Relaxed structures from a DFT study of interstitial Au in GaAl3P4 (P-43m)

They can include metastable forms and reference structures, such as a clean host or a free molecule. Learned potentials proposed many of the starting structures, and made any amorphous part.

A periodic cell (Al18AuGa6P24, atomic moments summing to 0.5 μB), relaxed in r2SCAN:
49
Lattice="-5.4726 -5.4726 5.4726 -5.4726 5.4726 5.4726 -5.4726 0 -10.9453" pbc="T T T"
Al -8.207 -0.006 -8.191
P -6.828 1.335 -6.817
P -9.555 4.056 -6.837
P -9.678 -1.279 -6.721
Al -8.179 -2.757 -5.457
Ga -5.459 -0.031 -5.451
Al -8.204 2.691 -5.457
Ga -11.035 0.084 -5.338
P -12.213 4.175 -4.18
P -9.545 -4.108 -4.095
P -12.321 -1.422 -4.07
P -6.82 -1.398 -4.085
P -4.089 1.322 -4.09
P -9.559 1.36 -4.045
Al -10.935 -2.781 -2.718
Al -13.667 -0.049 -2.717
Al -8.195 -0.048 -2.712
Al -2.735 -0.046 -2.724
Au -13.68 2.699 -2.685
Al -10.93 2.713 -2.697
Al -5.464 2.661 -2.714
P -9.528 -1.452 -1.356
P -4.117 -1.39 -1.353
P -6.843 1.32 -1.345
P -9.573 4.079 -1.338
P -12.185 1.207 -1.247
Ga -16.323 0.069 -0.079
Al -8.176 -2.799 0.024
Ga -5.473 -0.03 0.019
Al -8.227 2.677 0.013
Ga -10.834 -0.176 0.13
P -12.321 -1.452 1.423
P -6.835 -1.393 1.377
P -9.55 1.314 1.422
P -4.104 1.337 1.38
P -6.872 4.023 1.394
Al -5.473 -2.75 2.739
Al -13.69 -0.045 2.74
Al -8.185 -0.043 2.775
Al -10.938 2.694 2.755
Al -5.465 2.697 2.756
P -6.841 -4.119 4.085
P -9.554 -1.448 4.092
P -12.32 1.313 4.091
P -6.859 1.37 4.134
Ga -11.032 -0.166 5.392
Al -8.197 -2.784 5.49
Al -8.228 2.724 5.487
P -9.671 1.224 6.756

A periodic cell (Al18AuGa6P24, charge +1), relaxed in r2SCAN with forces of up to 0.13 eV/Å left:
49
Lattice="-5.4726 -5.4726 5.4726 -5.4726 5.4726 5.4726 -5.4726 0 -10.9453" pbc="T T T"
Au -5.739 0.45 -9.094
P -6.839 1.393 -6.85
Al -8.148 -2.66 -5.577
Ga -5.453 0.009 -5.487
Al -8.208 2.77 -5.462
P -6.824 -1.339 -4.137
P -9.563 1.373 -4.145
P -9.262 -3.79 -3.881
Al -2.778 0.005 -2.851
Al -5.478 -2.721 -2.771
Al -8.192 0.022 -2.767
Al -10.879 -2.546 -2.656
Al -10.925 2.687 -2.75
P -4.12 -1.335 -1.444
P -12.295 1.356 -1.376
P -6.833 1.39 -1.411
P -9.57 4.116 -1.41
P -9.531 -1.256 -1.294
Ga -5.485 0.003 -0.062
Al -8.178 -2.719 -0.024
Ga -10.925 0.054 0.047
Al -8.206 2.736 -0.039
P -9.583 -4.065 1.307
P -6.823 -1.35 1.332
P -4.097 1.354 1.286
P -6.838 4.099 1.324
P -12.304 -1.341 1.361
P -9.553 1.406 1.376
Al -5.477 2.69 2.634
Al -10.93 -2.722 2.712
Al -5.452 -2.726 2.657
Al -8.195 -0.002 2.7
Al -2.826 0.007 2.717
Al -13.581 0.034 2.795
P -6.889 -4.087 3.963
P -9.543 -1.373 4.073
P -4.135 -1.368 4.075
P -12.233 1.386 4.143
P -6.823 1.364 4.053
Ga -5.694 5.186 5.021
Al -8.306 2.676 5.32
Al -8.18 -2.74 5.441
Ga -5.474 0.015 5.448
Ga -10.908 -0.028 5.459
P -6.818 -1.359 6.814
P -9.561 1.357 6.802
P -6.982 3.92 6.828
Al -8.166 0.034 8.151
P -9.513 -1.444 9.438

A periodic cell (Al36AuGa12P48, charge +1), relaxed in r2SCAN:
97
Lattice="5.4726 10.9453 5.4726 5.4726 5.4726 -10.9453 -5.4726 10.9453 -5.4726" pbc="T T T"
Al 0.01 13.684 -13.687
P 1.372 15.049 -12.314
Al 2.734 8.219 -10.953
Ga 0.014 10.963 -10.954
Al 2.748 13.686 -10.952
Ga 0.012 16.433 -10.962
Al 2.756 19.163 -10.891
P 4.092 9.603 -9.595
P 1.382 12.329 -9.583
P 4.114 15.035 -9.562
P -1.353 15.068 -9.595
P 1.373 17.79 -9.579
P 4.126 20.544 -9.566
Al 2.736 5.482 -8.216
Al 0.013 8.225 -8.217
Al 5.421 8.227 -8.222
Al -2.726 10.955 -8.225
Al 2.733 10.955 -8.211
Al 0.01 13.698 -8.23
Al 5.492 13.683 -8.197
Al 2.764 16.437 -8.221
Al 0.02 19.18 -8.223
Al 5.49 19.166 -8.204
Al 2.746 21.9 -8.201
P -1.355 12.327 -6.865
P 1.4 15.057 -6.873
P 4.099 6.85 -6.846
P 1.37 9.593 -6.842
P 6.776 9.654 -6.785
P 4.094 12.339 -6.85
P 6.851 15.058 -6.842
P 4.119 17.801 -6.849
P 1.378 20.534 -6.843
P 6.854 20.54 -6.849
P 4.111 23.274 -6.848
Ga 0.109 16.516 -5.57
Al 2.747 2.75 -5.481
Ga 0.009 5.489 -5.477
Al -2.728 8.209 -5.479
Al 2.738 8.223 -5.483
Ga 0 10.959 -5.481
Al -2.733 13.7 -5.541
Al 2.746 13.706 -5.47
Al 8.209 13.685 -5.48
Ga 5.485 16.43 -5.476
Al 2.768 19.183 -5.484
Ga 5.405 11.037 -5.393
P -4.171 12.267 -4.179
P -1.288 15.145 -4.199
P 1.379 6.86 -4.112
P -1.351 9.573 -4.117
P 4.094 9.587 -4.098
P 1.385 12.317 -4.119
P 6.856 12.341 -4.084
P 9.569 15.042 -4.102
P 4.118 15.064 -4.107
P 1.413 17.815 -4.112
P 6.85 17.8 -4.107
P 4.125 20.543 -4.112
Al 0.01 2.748 -2.753
Al 2.749 5.485 -2.76
Al 0.014 19.154 -2.756
Al -2.725 5.482 -2.745
Al 0.011 8.211 -2.738
Al -2.721 10.899 -2.737
Al 2.747 10.965 -2.729
Au -2.661 13.673 -2.725
Al 0.072 13.69 -2.736
Al 5.481 13.705 -2.725
Al 2.761 16.431 -2.739
P 1.37 4.132 -1.395
P -1.363 6.852 -1.377
P 4.114 6.867 -1.401
P 1.406 9.563 -1.378
P 4.115 12.328 -1.37
P 1.392 15.071 -1.367
P 6.85 15.066 -1.368
P -1.353 17.804 -1.372
P 4.119 17.806 -1.378
P 1.386 20.514 -1.394
P -1.268 12.231 -1.275
Ga 0.005 5.483 -0.011
Al 2.766 8.207 0
Ga 5.486 10.958 -0.001
Al 2.758 13.695 -0.003
Ga 0.011 16.429 -0.004
Ga 0.12 10.85 0.101
P 1.369 6.859 1.352
P 4.12 9.582 1.361
P 1.407 12.332 1.387
P 6.856 12.33 1.362
P 4.116 15.065 1.362
P 1.378 17.796 1.364
Al 2.745 5.536 2.725
Al 2.755 10.939 2.737
P 4.1 12.336 4.083
Ga 5.402 10.873 5.386

A periodic cell (Al36AuGa12P48, charge -1), relaxed in r2SCAN:
97
Lattice="5.4726 10.9453 5.4726 5.4726 5.4726 -10.9453 -5.4726 10.9453 -5.4726" pbc="T T T"
P 1.367 15.051 -12.318
P 4.114 12.367 -12.237
Ga -0.004 16.418 -10.95
Ga 5.469 10.953 -10.927
Al 2.72 13.697 -10.904
Ga 5.452 16.42 -10.921
Al 2.738 19.147 -10.947
Ga 5.458 21.889 -10.945
P 4.099 9.58 -9.575
P 1.355 12.318 -9.569
P -1.379 15.053 -9.587
P 4.091 15.059 -9.553
P 1.366 17.788 -9.576
P 6.812 17.758 -9.558
P 4.11 20.503 -9.58
P 6.777 23.3 -9.598
Al 2.81 5.532 -8.296
Al 0.01 8.234 -8.217
Al 5.475 8.202 -8.229
Al -2.712 10.941 -8.23
Al 2.735 10.957 -8.213
Al -0.006 13.695 -8.216
Al 5.477 13.684 -8.208
Al 2.74 16.437 -8.194
Al 5.502 19.176 -8.19
Al 2.751 21.875 -8.217
Al 5.444 24.631 -8.206
P 6.858 9.553 -6.877
P -1.374 12.333 -6.853
P 6.898 20.564 -6.876
P 4.109 6.863 -6.845
P 1.37 9.601 -6.841
P 4.108 12.316 -6.849
P 6.846 15.045 -6.838
P 1.373 15.053 -6.842
P 4.115 17.804 -6.837
P 9.573 17.762 -6.815
P 1.376 20.513 -6.845
P 4.155 23.201 -6.842
Al -2.768 8.248 -5.478
Al 2.744 8.235 -5.478
Ga 5.49 10.914 -5.519
Ga -0.003 10.977 -5.471
Al -2.74 13.691 -5.48
Al 2.751 13.69 -5.472
Al 8.226 13.676 -5.482
Ga 0.006 16.427 -5.475
Ga 5.479 16.422 -5.468
Al 2.748 19.156 -5.461
Al 8.212 19.174 -5.498
Ga 5.519 21.857 -5.49
Al 2.801 24.568 -5.501
Ga -0.856 6.456 -4.602
P 6.862 12.25 -4.173
P -1.366 9.619 -4.103
P 4.122 9.588 -4.121
P -4.102 12.318 -4.118
P 1.384 12.327 -4.103
P -1.36 15.048 -4.112
P 4.121 15.047 -4.1
P 9.614 15.062 -4.146
P 1.382 17.776 -4.102
P 6.846 17.818 -4.121
P 4.128 20.533 -4.122
P 1.444 6.948 -4.041
Al -2.683 5.621 -2.786
Al 5.513 13.617 -2.812
Al 2.721 5.478 -2.746
Al 5.467 8.209 -2.74
Al 0.006 8.257 -2.688
Al 2.748 10.939 -2.745
Al -2.738 10.96 -2.739
Al 0.009 13.685 -2.734
Al -2.724 16.417 -2.748
Al 2.756 16.417 -2.719
Al 0.02 19.156 -2.745
P 7.149 14.821 -1.677
P 1.356 4.11 -1.373
P 4.1 6.84 -1.371
P -1.368 12.319 -1.369
P 4.118 12.305 -1.396
P 1.374 15.047 -1.361
P -1.36 17.789 -1.391
P 4.058 17.882 -1.441
P 1.371 20.552 -1.399
P 1.376 9.625 -1.336
Au 5.532 15.302 -0.129
Al 2.739 8.22 -0.005
Ga 5.482 10.945 -0.006
Al 2.694 13.607 -0.013
Ga 0.023 21.882 -0.023
P 1.382 6.849 1.371
P 4.113 9.576 1.366
P 6.865 12.308 1.359
P 3.937 14.85 1.525
Al 2.742 10.937 2.74
Al 5.484 13.619 2.772

A periodic cell (Al36AuGa12P48, atomic moments summing to 0.4 μB), relaxed in r2SCAN:
97
Lattice="5.4726 10.9453 5.4726 5.4726 5.4726 -10.9453 -5.4726 10.9453 -5.4726" pbc="T T T"
P 1.355 17.786 -15.049
P 1.353 15.045 -12.335
Al 2.805 13.745 -11.012
Al 2.728 19.131 -10.967
Ga 5.466 10.934 -10.949
Ga -0.006 16.412 -10.949
P 4.088 9.58 -9.574
Au 0.069 11.043 -9.595
P 6.832 12.304 -9.58
P -1.362 15.034 -9.574
P 4.143 15.073 -9.598
P 1.368 17.774 -9.58
P 4.094 20.504 -9.607
P 1.681 12.635 -9.314
Al 5.486 19.066 -8.315
Al 2.673 21.885 -8.287
Al 5.458 8.201 -8.212
Al 8.195 10.936 -8.207
Al 5.474 13.676 -8.214
Al 2.733 16.392 -8.221
Al 5.476 24.628 -8.248
Al 0.001 8.134 -8.135
Al -2.805 10.941 -8.137
Al 2.81 10.963 -8.137
Al 0.022 13.77 -8.122
P 6.908 20.396 -6.991
P 4.003 23.314 -6.975
P 6.839 15.052 -6.855
P 4.122 17.753 -6.884
P 1.335 20.524 -6.878
P 4.092 6.834 -6.847
P 1.376 9.574 -6.831
P 6.831 9.563 -6.849
P -1.371 12.323 -6.831
P 4.155 12.321 -6.786
P 1.373 15.114 -6.761
P 9.56 17.784 -6.84
Ga 4.818 21.212 -6.324
Al 2.716 19.126 -5.577
Al 2.736 8.193 -5.467
Ga -0.003 10.94 -5.464
Ga 5.488 10.932 -5.462
Al -2.744 13.679 -5.458
Al 2.744 13.685 -5.457
Al 8.208 13.681 -5.497
Ga 5.468 16.402 -5.476
Ga 10.909 16.421 -5.452
Al 8.195 19.138 -5.457
Al 2.735 24.6 -5.453
Ga -0.01 16.451 -5.417
P 1.379 6.818 -4.106
P -1.373 9.565 -4.105
P 4.105 9.56 -4.114
P 1.372 12.309 -4.105
P 6.819 12.333 -4.144
P -1.381 15.048 -4.095
P 9.551 15.048 -4.106
P 4.109 15.05 -4.092
P 1.379 17.811 -4.098
P 6.827 17.776 -4.094
P 3.903 20.315 -3.922
Al 0.003 8.183 -2.757
Al -2.747 10.938 -2.751
Al 2.738 10.925 -2.752
Al 2.738 5.451 -2.733
Al 5.452 8.184 -2.744
Al -0.007 13.671 -2.745
Al 5.477 13.674 -2.736
Al 2.732 16.415 -2.739
Al 8.198 16.401 -2.726
Al 0 19.159 -2.734
P 1.365 4.09 -1.367
P -1.372 6.823 -1.393
P 4.094 6.828 -1.364
P 1.373 9.547 -1.4
P -1.373 12.298 -1.388
P 4.102 12.302 -1.392
P 1.363 15.04 -1.385
P 6.849 15.027 -1.358
P -1.375 17.783 -1.387
P 4.095 17.734 -1.32
P 1.323 20.516 -1.317
Al 2.727 8.195 -0.005
Ga 0.025 10.93 -0.044
Ga 5.457 10.933 -0.01
Al 2.749 13.678 -0.031
Ga -0.013 16.403 -0.025
Ga 5.484 16.376 0.019
Al 2.73 19.142 0.006
P 1.407 12.265 1.297
P 4.101 9.562 1.359
P 6.835 12.288 1.372
P 4.114 15.018 1.363
P 1.358 17.767 1.354
Al 2.742 10.931 2.725
Al 5.471 13.661 2.745
Al 2.747 16.408 2.693

A periodic cell (Al36AuGa12P48, charge +2, atomic moments summing to 0.5 μB), relaxed in r2SCAN:
97
Lattice="5.4726 10.9453 5.4726 5.4726 5.4726 -10.9453 -5.4726 10.9453 -5.4726" pbc="T T T"
P 1.346 17.792 -15.047
Al 2.723 16.428 -13.689
P 1.327 15.072 -12.338
P 4.093 17.784 -12.323
P 4.085 23.255 -12.322
Al 2.795 13.791 -11.042
Ga -0.014 16.444 -10.951
Al 2.727 19.142 -10.958
Al 2.732 8.184 -10.901
Ga 5.461 10.96 -10.939
P 4.1 9.583 -9.575
P 6.834 12.313 -9.577
P -1.393 15.085 -9.58
P 4.134 15.077 -9.589
P 1.36 17.788 -9.578
P 4.093 20.514 -9.597
P 6.827 23.251 -9.587
P 1.704 12.625 -9.318
Au -0.263 11.435 -9.009
Al 5.458 19.106 -8.28
Al 2.686 21.876 -8.28
Al 5.461 8.212 -8.198
Al 8.19 10.942 -8.207
Al 5.48 13.687 -8.213
Al 2.74 16.422 -8.238
Al 8.201 16.42 -8.207
Al 5.472 24.627 -8.244
Al 2.84 10.937 -8.113
Al -0.048 13.882 -8.094
P 4.105 17.778 -6.863
P 6.881 20.436 -6.91
P 1.322 20.545 -6.879
P 4.029 23.274 -6.918
P 4.082 6.847 -6.846
P 1.356 9.585 -6.841
P 6.835 9.569 -6.841
P -1.396 12.319 -6.795
P 4.163 12.335 -6.781
P 1.421 15.108 -6.765
P 6.833 15.058 -6.847
P 9.555 17.795 -6.833
Ga 5.237 21.616 -5.871
Al 2.629 19.096 -5.594
Al -2.737 8.201 -5.456
Al 2.726 8.203 -5.47
Al 8.197 13.685 -5.488
Ga 5.462 16.407 -5.473
Al 2.72 2.721 -5.44
Ga 0.003 10.937 -5.423
Ga 5.496 10.928 -5.45
Al -2.806 13.727 -5.449
Al 2.758 13.669 -5.431
Ga -0.043 16.446 -5.445
Ga 10.906 16.429 -5.449
P 1.352 6.849 -4.107
P -1.382 9.574 -4.091
P 4.09 9.573 -4.114
P 1.371 12.315 -4.088
P 6.826 12.336 -4.117
P -1.382 15.046 -4.105
P 9.553 15.042 -4.103
P 4.111 15.058 -4.082
P 1.362 17.795 -4.092
P 6.831 17.763 -4.09
P 3.966 20.37 -4.053
Al 5.443 8.2 -2.755
Al 2.707 5.496 -2.732
Al -0.004 8.21 -2.736
Al 2.735 10.931 -2.735
Al -0.014 13.676 -2.735
Al 5.472 13.68 -2.722
Al 2.728 16.411 -2.728
Al 8.203 16.398 -2.721
Al 5.478 19.083 -2.697
Al -0.031 19.156 -2.733
Al 2.594 21.873 -2.692
P 1.34 4.12 -1.378
P -1.383 6.836 -1.381
P 4.087 6.847 -1.369
P 1.367 9.568 -1.376
P 4.088 12.317 -1.379
P 1.35 15.05 -1.379
P 6.848 15.035 -1.349
P 4.09 17.763 -1.341
P 1.317 20.494 -1.315
Al 2.723 8.212 0.005
Ga 5.436 10.948 -0.004
Ga 0.018 10.956 -0.028
Al 2.73 13.691 -0.02
Ga -0.015 16.415 -0.016
Ga 5.475 16.399 0.013
P 1.386 12.303 1.338
P 4.091 9.579 1.37
P 6.802 12.314 1.377
P 4.089 15.046 1.365
Al 5.44 13.69 2.747
Al 2.732 16.43 2.706

A periodic cell (Al36AuGa12P48, charge +1), relaxed in r2SCAN:
97
Lattice="5.4726 10.9453 5.4726 5.4726 5.4726 -10.9453 -5.4726 10.9453 -5.4726" pbc="T T T"
P 1.361 17.792 -15.054
P 1.332 15.059 -12.349
P 4.08 23.258 -12.327
Al 2.774 13.738 -11.044
Ga -0.014 16.426 -10.951
Al 2.724 19.135 -10.96
Ga 5.454 5.479 -10.928
Al 2.744 8.178 -10.911
Ga 5.465 10.952 -10.946
Al -2.731 13.66 -10.913
P 4.095 9.584 -9.577
P 6.832 12.313 -9.577
P -1.363 15.054 -9.563
P 4.117 15.053 -9.605
P 1.36 17.778 -9.577
P 4.094 20.507 -9.596
P 1.656 12.621 -9.332
Au -0.31 11.398 -9.071
Al 5.461 19.093 -8.283
Al 2.682 21.869 -8.28
Al 5.469 24.624 -8.253
Al 5.468 8.211 -8.211
Al 8.187 10.934 -8.209
Al 5.468 13.681 -8.215
Al 2.734 16.399 -8.227
Al 2.814 10.96 -8.139
Al 0.05 13.861 -8.09
P 4.093 6.84 -6.861
P 1.352 9.577 -6.855
P 6.833 15.056 -6.856
P 4.097 17.775 -6.869
P 6.898 20.422 -6.937
P 1.32 20.533 -6.879
P 4.032 23.263 -6.936
P 6.83 9.571 -6.837
P -1.378 12.324 -6.809
P 4.145 12.329 -6.792
P 9.566 17.784 -6.839
P 1.397 15.149 -6.72
Ga 5.249 21.595 -5.895
Al 2.61 19.074 -5.583
Ga 0.008 5.454 -5.463
Al -2.73 8.191 -5.457
Al 2.727 8.197 -5.486
Ga 5.479 10.936 -5.457
Al -2.79 13.718 -5.472
Al 8.192 13.68 -5.489
Ga 5.462 16.406 -5.478
Ga 0.001 10.932 -5.438
Al 2.745 13.678 -5.442
Ga -0.039 16.458 -5.413
P 1.366 6.841 -4.113
P -1.379 9.568 -4.097
P 4.085 9.567 -4.121
P 1.366 12.31 -4.092
P 6.824 12.323 -4.12
P -1.393 15.037 -4.102
P 9.556 15.044 -4.117
P 4.107 15.053 -4.089
P 1.345 17.799 -4.071
P 6.839 17.76 -4.1
P 3.943 20.327 -4.09
Al 0.002 8.199 -2.751
Al 5.437 8.192 -2.756
Al 2.723 5.477 -2.742
Al -2.748 10.946 -2.75
Al 2.731 10.929 -2.74
Al -0.015 13.673 -2.739
Al 5.476 13.679 -2.73
Al 2.73 16.413 -2.735
Al 8.205 16.391 -2.726
Al 5.471 19.084 -2.721
Al -0.024 19.166 -2.726
Al 2.622 21.865 -2.698
P 1.341 4.113 -1.393
P -1.372 6.826 -1.406
P 4.085 6.839 -1.368
P 1.362 9.563 -1.383
P -1.382 12.304 -1.382
P 4.091 12.314 -1.387
P 1.353 15.047 -1.383
P 6.852 15.026 -1.349
P 4.098 17.762 -1.349
P 1.337 20.495 -1.317
Al 2.72 8.204 -0.004
Ga 0.006 10.94 -0.025
Ga 5.437 10.943 -0.006
Al 2.729 13.681 -0.025
Ga -0.02 16.41 -0.023
P 1.383 12.293 1.329
P 4.088 9.572 1.365
P 6.815 12.304 1.371
P 4.1 15.033 1.351
P 1.352 17.771 1.352
Al 2.73 10.944 2.731
Al 5.448 13.676 2.736
Al 2.746 16.421 2.687

A periodic cell (Al36AuGa12P48, charge +1), relaxed in r2SCAN with forces of up to 0.10 eV/Å left:
97
Lattice="5.4726 10.9453 5.4726 5.4726 5.4726 -10.9453 -5.4726 10.9453 -5.4726" pbc="T T T"
Al 0.015 13.68 -13.683
Al 2.727 16.421 -13.687
P 1.371 15.052 -12.318
P 4.094 17.783 -12.315
Al 2.784 8.264 -10.959
Ga -0.002 10.961 -10.959
Al 2.741 13.681 -10.968
Al -2.73 13.681 -10.947
Ga 0.011 16.411 -10.938
Al 2.739 19.133 -10.935
P 4.13 9.602 -9.568
P 1.362 12.336 -9.594
P 4.114 15.04 -9.596
P -1.37 15.051 -9.582
P 1.39 17.761 -9.557
P 4.085 20.55 -9.601
Al 2.697 10.946 -8.253
Al 5.521 13.634 -8.341
Al 5.479 19.225 -8.253
Al 2.768 5.436 -8.185
Al -0.007 8.246 -8.192
Al 5.478 8.2 -8.209
Al -2.735 10.949 -8.208
Al -0.016 13.68 -8.214
Al 2.756 16.38 -8.195
Al 0.017 19.139 -8.211
Al 2.735 21.907 -8.218
P 7.046 15.032 -6.996
P 4.088 17.876 -6.898
P 1.371 20.534 -6.862
P 4.103 23.271 -6.856
P 4.113 6.837 -6.839
P 1.379 9.588 -6.836
P 6.852 9.554 -6.838
P -1.372 12.311 -6.842
P 4.096 12.27 -6.843
P 1.355 15.031 -6.835
P 6.85 20.539 -6.845
Au 4.983 14.493 -5.885
Ga 5.688 16.795 -5.612
Ga 0.004 5.478 -5.479
Al 2.742 8.202 -5.477
Ga -0.05 10.898 -5.474
Ga 5.492 10.905 -5.463
Al -2.732 13.682 -5.479
Al 8.278 13.665 -5.476
Ga -0.009 16.418 -5.481
Al 2.734 19.203 -5.474
Al 2.556 13.586 -5.405
P 1.369 6.847 -4.114
P -1.399 9.554 -4.094
P 4.113 9.557 -4.103
P 1.285 12.209 -4.054
P -4.104 12.321 -4.115
P 6.837 12.339 -4.117
P -1.353 15.037 -4.111
P 9.599 15.054 -4.107
P 1.355 17.823 -4.139
P 4.115 20.54 -4.107
P 6.936 17.864 -4.037
P 3.86 14.883 -3.86
Al 0.024 2.751 -2.754
Al 2.739 5.479 -2.751
Al -2.722 5.472 -2.748
Al -0.002 8.202 -2.743
Al 2.745 10.905 -2.721
Al 5.457 13.628 -2.664
Al -0.006 13.679 -2.721
Al -2.712 16.382 -2.725
Al 2.671 16.521 -2.704
Al 0.002 19.168 -2.739
P 1.386 4.105 -1.386
P -1.363 6.837 -1.378
P 4.108 6.841 -1.385
P 1.366 9.557 -1.363
P 6.838 15.042 -1.368
P 1.363 15.071 -1.373
P -1.344 17.772 -1.387
P 4.111 17.813 -1.367
P 1.371 20.525 -1.372
P 4.094 12.267 -1.331
Ga 0.008 0.008 -0.013
Ga 0.016 5.463 -0.027
Al 2.757 8.207 -0.011
Ga 0.002 10.946 -0.02
Ga 5.496 10.932 0.008
Al 2.746 13.705 -0.024
Ga 0.005 16.42 0.002
Al 2.722 19.15 0.004
P 1.425 6.785 1.334
P 1.348 12.363 1.329
P 4.122 9.579 1.355
P 6.854 12.315 1.365
P 4.115 15.053 1.355
P 1.371 17.781 1.371
Al 2.804 11.063 2.625
P 4.123 12.349 4.094

A periodic cell (Al36AuGa12P48, atomic moments summing to 0.4 μB), relaxed in r2SCAN:
97
Lattice="5.4726 10.9453 5.4726 5.4726 5.4726 -10.9453 -5.4726 10.9453 -5.4726" pbc="T T T"
Al -0.004 13.694 -13.685
Al 2.737 16.424 -13.667
P 1.371 15.048 -12.311
Al 2.75 8.253 -10.959
Ga 5.468 5.478 -10.946
Ga -0.003 10.975 -10.94
Al 2.748 13.684 -10.943
Ga 0.005 16.421 -10.947
Al 2.747 19.142 -10.935
P 4.122 9.587 -9.583
P 1.381 12.322 -9.57
P -1.359 15.045 -9.583
P 4.127 15.036 -9.57
P 1.385 17.769 -9.569
P 4.118 20.526 -9.588
P 6.832 23.265 -9.573
Al 5.516 13.591 -8.302
Al 5.47 8.201 -8.211
Al 2.749 10.945 -8.209
Al -2.746 10.96 -8.207
Al 0.003 13.679 -8.206
Al 2.747 16.388 -8.197
Al 0.015 19.143 -8.214
Al 5.497 19.192 -8.221
Al 2.756 21.887 -8.22
Al 0.013 8.304 -8.132
P 7.168 14.785 -7.168
P 4.123 12.307 -6.853
P 4.011 17.924 -6.92
P 1.347 20.564 -6.872
P 4.096 6.836 -6.847
P 1.383 9.639 -6.786
P 6.85 9.557 -6.841
P -1.369 12.312 -6.841
P 1.371 15.039 -6.829
P 6.842 20.551 -6.84
P 4.098 23.275 -6.848
Au 5.583 15.105 -5.565
Al 2.732 2.743 -5.474
Ga -0.005 5.485 -5.464
Al 2.739 8.209 -5.471
Ga 5.484 10.928 -5.474
Al 2.685 13.612 -5.477
Al 8.298 13.6 -5.505
Al -2.732 13.672 -5.475
Ga -0.003 16.411 -5.467
Al 2.678 19.234 -5.484
Al -2.754 8.226 -5.448
Ga -0.025 10.955 -5.434
Ga 4.815 17.298 -4.812
P 1.377 6.844 -4.1
P -1.381 9.575 -4.083
P 4.114 9.564 -4.103
P -4.101 12.313 -4.102
P 1.349 12.283 -4.073
P 6.86 12.307 -4.113
P -1.354 15.024 -4.106
P 9.566 15.046 -4.12
P 1.347 17.819 -4.123
P 4.102 20.55 -4.101
P 6.916 17.938 -3.995
P 3.922 14.887 -3.923
Al -2.736 5.492 -2.74
Al 2.747 5.464 -2.745
Al 0.003 8.206 -2.731
Al 2.743 10.92 -2.728
Al 5.482 13.621 -2.685
Al 0.021 13.686 -2.717
Al -2.718 16.385 -2.741
Al 8.198 16.401 -2.737
Al 2.724 16.519 -2.716
Al -0.009 19.156 -2.733
P 1.385 4.076 -1.401
P -1.364 6.84 -1.37
P 4.116 6.833 -1.383
P 1.376 9.561 -1.36
P -1.358 12.317 -1.362
P 1.401 15.06 -1.371
P 6.826 15.052 -1.367
P -1.301 17.713 -1.381
P 1.363 20.529 -1.37
P 4.091 12.286 -1.344
P 4.112 17.835 -1.336
Ga 0.018 5.433 -0.047
Al 2.755 8.192 -0.005
Ga 0.011 10.939 0.004
Ga 5.48 10.943 -0.014
Al 2.747 13.691 -0.007
Ga 0.037 16.382 0
P 1.399 6.758 1.299
P 4.14 9.578 1.335
P 1.372 12.335 1.358
P 6.839 12.315 1.356
P 4.1 15.061 1.369
Al 2.813 11.004 2.658
Al 5.476 13.682 2.715
P 4.109 12.338 4.101

A periodic cell (Al18AuGa6P24, atomic moments summing to 0.4 μB), relaxed in r2SCAN with forces of up to 0.17 eV/Å left:
49
Lattice="-5.4726 -5.4726 5.4726 -5.4726 5.4726 5.4726 -5.4726 0 -10.9453" pbc="T T T"
Al -8.208 -0.05 -8.2
P -9.576 -1.387 -6.828
P -6.808 1.219 -6.804
Al -8.185 -2.707 -5.459
Ga -5.418 -0.067 -5.416
Al -8.278 2.644 -5.294
P -9.502 -4.184 -4.15
P -6.823 -1.389 -4.059
P -4.081 1.353 -4.075
P -9.626 1.286 -4.015
Al -10.77 -2.826 -2.79
Al -8.166 -0.029 -2.685
Al -2.724 -0.016 -2.726
Al -5.443 2.705 -2.691
Al -10.949 2.76 -2.708
Au -12.649 -1.737 -1.691
P -4.098 -1.372 -1.369
P -12.328 1.418 -1.368
P -9.499 -1.411 -1.345
P -6.817 1.352 -1.332
P -9.544 4.073 -1.348
Al -8.171 -2.759 0.047
Ga -10.981 -0.065 -0.023
Ga -5.456 -0.02 0.027
Ga -0.047 0.005 0.017
Al -8.201 2.701 0.024
P -6.841 -1.36 1.403
P -9.599 1.343 1.364
P -4.089 1.354 1.394
P -6.843 4.09 1.369
P -12.308 -1.414 1.456
Al -8.231 0.001 2.743
Al -5.494 2.712 2.728
Al -5.494 -2.724 2.761
Al -13.655 -0.031 2.779
Al -10.931 2.708 2.758
P -6.852 -4.106 4.107
P -9.571 -1.376 4.122
P -12.31 1.36 4.122
P -6.858 1.363 4.097
P -4.211 4.097 4.13
Ga -5.463 0.007 5.435
Al -8.221 -2.757 5.472
Ga -10.961 -0.021 5.465
Al -8.205 2.742 5.455
P -6.81 -1.375 6.749
P -9.639 1.422 6.795
P -6.845 4.082 6.844
Al -8.278 0.132 8.142

A periodic cell (Al18AuGa6P24, charge +1), relaxed in r2SCAN:
49
Lattice="-5.4726 -5.4726 5.4726 -5.4726 5.4726 5.4726 -5.4726 0 -10.9453" pbc="T T T"
P -6.878 1.356 -6.853
Ga -5.417 0.057 -5.558
Al -8.244 -2.743 -5.529
Al -8.239 2.711 -5.474
P -9.69 -4.203 -4.199
P -6.788 -1.315 -4.167
P -9.604 1.353 -4.11
P -4.119 1.357 -4.095
Al -11.024 -2.748 -2.753
Au -8.234 -2.814 -2.749
Al -8.224 0.039 -2.733
Al -2.761 -0.025 -2.743
Al -10.967 2.711 -2.743
Al -5.494 2.716 -2.727
P -4.111 -1.373 -1.35
P -12.339 1.355 -1.374
P -6.848 1.356 -1.354
P -9.592 4.067 -1.376
P -9.66 -1.319 -1.304
Ga -5.485 -0.014 0.007
Al -8.222 2.715 0.002
Al -8.209 -2.742 0.057
Ga -11.033 0.053 0.077
P -12.338 -1.407 1.368
P -6.848 -1.37 1.381
P -4.117 1.35 1.365
P -9.581 1.356 1.381
P -6.868 4.058 1.393
Al -5.495 -2.756 2.736
Al -13.699 -0.07 2.734
Al -8.222 -0.018 2.748
Al -2.767 -0.021 2.73
Al -5.493 2.685 2.738
Al -10.904 2.73 2.756
P -6.873 -4.125 4.082
P -9.573 -1.413 4.096
P -4.14 -1.375 4.096
P -6.865 1.347 4.113
P -4.114 4.057 4.08
P -12.242 1.278 4.194
Ga -5.586 5.342 5.376
Al -8.219 -2.772 5.472
Ga -5.498 -0.017 5.472
Al -8.237 2.703 5.472
Ga -10.873 -0.123 5.565
P -6.873 -1.378 6.828
P -9.583 1.351 6.863
P -6.885 4.06 6.855
Al -8.224 -0.023 8.216
